Computed values

orthorhombic AlGa$_{2}$B$_{2}$As$_{5}$ (Imm2) by DFT-HSE06 -> calculated bandgap 1.15 eV
rhombohedral scandium silver vanadium selenide (Sc$_{3}$Ag$_{3}$VSe$_{8}$) (R$\bar{3}$m) by PET-OMat-S (machine-learned potential) -> mean atomic volume 23.1 Å³ per atom
BaZrN2 (P4/nmm), +3% uniaxial strain along [001], other dimensions held by DFT-r2SCAN -> effective mass of electrons 0.34 m₀
rhombohedral LiNCO (R3m) by DFT-PBEsol -> min. optical phonon freq. at Γ (imag. as negative) 88.81 cm-1, relative permittivity ε$_{r}$ (electronic contribution, averaged over directions) 2.582, directionally averaged long-wavelength refractive index 1.607, birefringence Δn (n$_{e}$ − n$_{o}$) 0.332
triclinic SiGe$_{3}$N$_{4}$O$_{2}$ (P1) by DFT-HSE06 -> maximum distance from N to its first-shell neighbors 1.833 Å
CO2 (R-3m) by SevenNet-0+D3(BJ) (machine-learned potential) -> compression modulus 15 GPa; vs experiment: CO2 (I, Pa-3): bulk modulus 6.1 GPa
tetragonal Zr$_{2}$CoIn$_{8}$ intermetallic (P4/mmm) by GAM -> density of states within about 0.4 eV of the Fermi energy 0.501 states/eV per atom
rhombohedral Al$_{5}$N$_{2}$As$_{2}$Sb (R3m) by PET-OMAD-S (machine-learned potential) -> G$_{VRH}$ 28.63 GPa, E$_{Hill}$ 76.41 GPa, stiffness matrix element C11 96.75 GPa, stiffness matrix element C12 48.05 GPa, stiffness matrix element C13 65.78 GPa, stiffness matrix element C33 184.6 GPa
La2AsBr2 (P-3m1) by r2SCAN+D3(BJ) -> density of states within about 0.2 eV of the Fermi energy 0.351 states/eV per atom
monoclinic Cu$_{2}$SiS$_{3}$ (Cc), (001) plane strained biaxially by +3%, remaining dimensions unchanged by DFT-PBEsol -> harmonic mean of the directional hole effective masses 0.588 m₀, E(ε) − E(0) 19.99 meV per atom, mean biaxial stress (tension positive) 5.830 GPa
monoclinic Fe$_{6}$PtPd intermetallic (Cm) by DFT-HSE06 (remark: doubtful: it includes the strain energy of another functional's geometry) -> ΔE$_{f}$ -0.18 eV atom⁻¹
orthorhombic Zn$_{2}$Cd$_{2}$SeTe$_{3}$ (Amm2) by DFT-r2SCAN -> mean atomic volume 30.2 Å³ per atom